Calculated properties

AlB5P6 in Amm2
functional: GGA-PBE
density of states within about 0.4 eV of the Fermi level: 0.062 states/eV per atom

CuNi3Zn4 in I4/mmm, No. 139, +1.6% biaxial strain in the (001) plane, other dimensions held
functional: GGA-PBEsol
density of states within about 0.2 eV of the Fermi level: 0.409 states/eV per atom
energy relative to the unstrained cell: 5.987 meV/atom
mean in-plane stress, positive in tension: 4.927 GPa

CaPbCrNbO6 in F-43m, No. 216
functional: GGA-PBE
net moment: 0.30 μB per atom

titanium orthosilicate (TiSiO4) in Cmmm, No. 65
functional: DFT-LDA
volume: 8.9 Å³ per atom

α-molybdenum diboride in P6/mmm, No. 191
functional: BLYP
elastic constant C13: 180.7 GPa
elastic constant C33: 376.4 GPa
elastic constant C44: 111.4 GPa
Poisson's ratio (Hill average): 0.268
longitudinal speed of sound in a polycrystal: 8.130 km/s
transverse speed of sound in a polycrystal: 4.577 km/s

Mo4Re in C2/m, No. 12, -1% biaxial strain in the (001) plane
functional: LAK
calculated band gap: 0.00 eV

rocksalt scandium monosulphide, +1.5% biaxial strain in the (110) plane
functional: PET-OMAD-S (machine-learned potential)
remark: without LO-TO splitting
top optical phonon: 331 cm⁻¹

cubic perovskite calcium titanium trioxide
functional: GGA-PBEsol
remark: without LO-TO splitting
top optical phonon: 588 cm⁻¹